crystal & symmetry & system & method & remark & result \\
\hline
interstitial Ni atom in organosilicate glass (SiCOH) with one methyl per three Si atoms & - & charge state q = -1, electron chemical potential at midgap, average over the cells' most stable sites & r²SCAN & not checked against measurements; the glass is a bond-switching model & dissolution energy relative to bulk Ni 4.90 eV; dissolution energy with respect to a free Ni atom 0.31 eV \\
bare Al(111) slab & - & surface Al atom (bonded to 6 Al, and to Pt of the adsorbate; 0.7 Å above the adsorbate-free surface's top heavy atom) beside the adsorbed product of the step Pt(MeCp)Me3 → Pt(MeCp)Me2* + Me*, areal coverage of 0.91 per square nanometer & RPBE ΔSCF on r2SCAN+rVV10 geometries & its lab check passed, but had no case like this; the product may have lower forms & binding energy of the Al 2p3/2 photoemission line (zero at the Fermi level, calibrated using one measured line) 72.74 eV; XPS chemical shift of Al 2p3/2 from the substrate component 0.09 eV \\
NH₃-assisted oxidation by H₂O₂ in water of the Si-Ge bond in a SiH(GeH₃)(OH)-GeH₃ cluster representing SiGe & - & 3 additional explicit water molecules, 1 M preassociated etchant, stepwise oxidation & B3LYP-D4/C-PCM & this method missed its lab check; ωB97M-V's barriers for Ge and SiGe are far above those from measured etch rates & Gibbs free energy increase at 25 °C between the two points that define the ωB97M-V barrier 44.1 kJ/mol \\
HfO₂ in the tetragonal P42/nmc structure with Y replacing 12.5% of the cations, charge-balanced by vacancies on 3.12% of the O sites & - & epitaxially strained to the (111) plane of the polar phase at -2% biaxial strain, in its own lowest-energy orientation, single Hf₂₈Y₄O₆₂ SQS & PBEsol & the same calculation in r2SCAN+rVV10 missed its lab check; the tetragonal cell is distorted, and is tetragonal only on average & mean static dielectric constant at fixed strain 41.1; clamped static out-of-plane κ for a fourfold axis about 55° to the film normal 56.9; smallest principal static relative permittivity, strain-clamped 25.6; intermediate principal clamped static permittivity ε^S 34.0; highest principal component of the static clamped-strain permittivity 63.8 \\
gas-phase protonolysis Nb(N(CH₃)₂)5 + H₂O₂ → Nb(N(CH₃)₂)4(OOH) + HN(CH₃)₂ & - & - & transition-state theory with Eckart tunneling on PW6B95-D3(BJ)//ωB97X-D3(BJ) & the same calculation in ωB97M-V missed its lab check on rates; part of the path wasn't followed, so the barrier may be higher; overstated, as the saddle lies below the reactants & log₁₀[k∞(100 °C)/(cm³ molec⁻¹ s⁻¹)] -13.0; log₁₀[k∞(200 °C)/(cm³ molec⁻¹ s⁻¹)] -13.5; log₁₀[k∞(300 °C)/(cm³ molec⁻¹ s⁻¹)] -13.7; log₁₀[k∞(400 °C)/(cm³ molec⁻¹ s⁻¹)] -13.9 \\
YAl₃N₄ & Cm & Mn on the Al site (Mn_Al), alloy with ordered site occupancy, 2a crystallographic site with 4 adjacent nitrogen atoms, 1.95 Å away on average & r²SCAN & - & nearest-neighbour Mn–N distance, charge state +3 1.74 angstrom; off-center distance of the Mn dopant, charge state +3 0.18 angstrom; nearest-neighbour Mn–N distance, charge state +1 1.79 angstrom; off-center distance of the Mn dopant, charge state +1 0.07 angstrom; nearest-neighbour Mn–N distance, charge state 0 1.86 angstrom; off-center distance of the Mn dopant, charge state 0 0.09 angstrom \\
HfO2 & Pca21 & F on O's site next to F on O's site, charge -1, spin 1/2, on the O site with 3 Hf at a mean 2.10 Å and the O site with 4 Hf at a mean 2.18 Å, about C1 symmetry, nucleus: F with 3 Hf at 2.19 to 2.35 Å, 1 F at 2.24 Å and 3 O at 2.40 to 2.47 Å, part of the defect, 5.13 Å from the atom with the most spin & DD-PBE0 on HSE06 geometries & this charge is never the stable one; the electron may be partly the host's own & isotropic ¹⁹F hyperfine coupling constant -0.36 MHz; ¹⁹F dipolar hyperfine coupling T (A∥ = A_iso + 2T) -0.73 MHz; net spin within the atom's Voronoi cell 0.001 electrons \\
C on Hf's site near the interface of amorphous HfO2 on amorphous InGaZn4O7 & - & 1.2 Å into the amorphous HfO2 from interface 1, at a site bonded to 5 O & TASK & one site in one model; one charge is only metastable; includes a wider rearrangement of the stack; the same calculation in HSE06 missed its lab check & (+1/0) charge transition level above the VBM of amorphous InGaZn₄O₇ -0.28 eV \\
w-AlN & - & Cr on the Al site (Cr_Al), -1 charge state, spin-2, near-C_3v symmetry & HSE06 & - & spin population summed over all Al atoms 0.17 electrons; spin population summed over all Cr atoms 3.58 electrons; spin population summed over all N atoms 0.25 electrons \\
N-for-Si substitution at a Si dangling bond with three C back-bonds near the SiO₂/4H-SiC(112̄0) interface & - & 0.8 Å on the 4H-SiC side of interface 2 & TASK & one site in one model; shallow levels aren't counted & thermodynamically stable charge state with EF at the 4H-SiC valence band maximum 1 e; defect charge state with the Fermi level at the conduction band edge of 4H-SiC -2 e \\
α-cristobalite SiO₂(101) with a single-silanol density of 4.9 nm⁻² & - & band of the antisymmetric C-H stretch of CH3 bonded to Si (6 modes per cell) at the reacting site before the step O-SiMe3* + AlMe3 → O-AlMe2* + SiMe4 (earlier: SiMe3(NMe2) binds at O-H and loses NMe2 as HNMe2), simulation cell of 1.6 nm² & rev-vdW-DF2 & such values missed their lab check in r2SCAN+rVV10 & intensity-weighted band center in the harmonic approximation 3010 cm-1 \\
a-InGaO (In:Ga = 1:5) & - & Ga atom (bonded to 4 O at 1.80 to 1.88 Å) (the higher in coupling of 2 such), quenched structure 4, no defects & LAK on r2SCAN geometries & such values missed their lab check; a learned potential made the glass & ⁷¹Ga quadrupolar coupling constant C_Q 25.0 MHz \\
a-InGaO (In:Ga = 2:1) & - & In atom (bonded to 6 O at 2.07 to 2.43 Å), quenched structure 4, no defects & r2SCAN with semicore states & such values missed their lab check, which had only other elements; a learned potential made the glass & C_Q (e²qQ/h) of ¹¹⁵In 235 MHz \\
beta-Ga2O3 & C2/m & Ca on Ga's site next to interstitial Ga, charge +1, spin 1/2, on the Ga site with 6 O at a mean 2.00 Å, about C1 symmetry, nucleus: Ga with 4 O at 1.86 to 1.93 Å and 1 Ga at 2.47 Å, part of the defect, 2.47 Å from the atom with the most spin & r2SCAN on HSE06 geometries & this charge is never the stable one; the isotropic part lacks core polarization; in a test radical the isotropic part was over 25% off the all-electron value & Fermi contact term for ⁶⁹Ga 1013 MHz; anisotropic part (A∥ − a_iso)/2 of the ⁶⁹Ga hyperfine interaction 46.4 MHz \\
second intermediate in the aqueous oxidation of the Si-Si bond of Si(SiH3)(OH)2-SiH3 (a cluster model of silicon) by H2O2 & - & 2 further explicit waters, etchant at 1 mol/L, multistep oxidation; at this point: adduct & ωB97M-V/SMD//B3LYP-D4 & - & Si-Si WBO (bond to leaving group) 0.91; charge of the central Si in Knizia's intrinsic atomic orbital scheme 1.06 e; charge of the departing Si atom in the intrinsic atomic orbital basis 0.34 e \\
4H-SiC & - & Mg–B complex (Mg_Si–B_C), on the hexagonal C and hexagonal Si sites, magnetic moment 0 μB in the +3 charge state and 1 μB in the +2 state, metastable configuration at charge +2 & DD-r2SCAN & it has rearranged away from the named sites; the same atoms are lower as another defect; one charge is never the lowest (negative U); such values missed their lab check & vertical PL energy, conduction band electron captured by the defect at q = +3 1.57 eV; vertical valence-band-to-defect transition energy, initial charge +3 1.93 eV \\
zinc-blende InP & F4̄3m & vacancy–Se complex (Vac_P–Se_P), charge +1, spin 1/2, about C1 symmetry, nucleus: In with 4 P at 2.55 to 2.57 Å, 8.4 Å from the atom with the most spin & PBEsol on HSE06 geometries & this charge is never the stable one; the isotropic part lacks core polarization & indium-115 isotropic HFC constant 127 MHz; b(¹¹⁵In) (A∥ = a + 2b) 6.66 MHz \\
gas-phase ion-pair formation e⁻ + InCl2(hfac) → InCl2⁺ + hfac⁻ + e⁻ & - & hfac: hexafluoroacetylacetonato & r2SCAN-D4//ωB97X-D3(BJ) & not checked against measurements & thermochemical threshold Eth(0 K) 7.90 eV \\
Co & P6₃/mmc & strained along the (0001) plane normal, no lateral cell relaxation & PBEsol & not checked against measurements; in PBEsol an instability sets in before the peak & theoretical strength in uniaxial strain, taken at the first true-stress peak 41.6 GPa; engineering strain corresponding to the ideal tensile strength 24 %; ideal strength normalized by the longitudinal modulus 0.088 \\
amorphous In-Zn oxide (In:Zn = 5:1) & - & nearest metal to an H on metal at an O vacancy holding two H (charge +2) & LAK on r2SCAN geometries & such values missed their lab check, which had only other elements; a learned potential made the glass; some sites include a lasting rearrangement of the glass & average absolute ¹¹⁵In quadrupole coupling constant C_Q over 4 sites occupied by In 168 MHz; ¹¹⁵In C_Q magnitude (min. of 4 In sites) 114 MHz; ¹¹⁵In C_Q magnitude (max. of 4 In sites) 275 MHz; ¹¹⁵In NQCC (C_Q) magnitude scatter (1σ, N = 4 In sites) 73 MHz \\
pristine hexagonal-phase La₂O₃(0001) slab after HCl adsorption at 0.8 per nm² & - & cell area 1.20 nm² & r2SCAN+rVV10 & - & mean net atomic charge (Bader) of added H with 1 O neighbors 0.58 e; average H-O distance for added H with 1 bonded O neighbors 0.967 angstrom \\
amorphous In-Ga-Zn oxide (In:Ga:Zn = 2:1:3) & - & O atom (neighbours Zn at 1.92 Å (which has 4 O), Zn at 1.97 Å (4 O), In at 2.19 Å (5 O), In at 2.20 Å (6 O); 2.67 Å from the defect) at an O vacancy holding one H (charge +1; as H on metal; the missing O was bonded to 2 In and 2 Zn; nearest metals Zn at 2.0 Å, In at 2.1 Å, In at 2.4 Å, Zn at 2.5 Å and Zn at 3.5 Å) & r²SCAN & such values missed their lab check; a learned potential made the glass; the sign means little, as η is near 1 & oxygen-17 quadrupolar coupling C_Q -1.45 MHz; asymmetry ηQ of the quadrupole coupling tensor 0.82 \\
cubic diamond (C) & - & Os on a lattice site (Os_C), charge -1, spin 1/2, about C3v symmetry, nucleus: C with 4 C at 1.50 to 1.56 Å and 1 Os at 2.49 Å, 2.49 Å from the atom with the most spin, mean of 3 alike & r2SCAN on HSE06 geometries & - & net spin within the atom's Voronoi cell 0.011 electrons \\
Ga dangling bond with two As and one O back-bond near the Al₂O₃/cation-terminated In₀.₅Ga₀.₅As(001) interface & - & 0.5 Å into the In0.5Ga0.5As from interface 1, the upper cation-terminated (001) face of In0.5Ga0.5As against Al2O3, total charge 0, reaction: Ga• + HF → Ga-F + H & r2SCAN+rVV10 & one path at one site in one model; an end point may not be fully relaxed; not checked against measurements & total-energy change from separated reactants to separated products 0.51 eV \\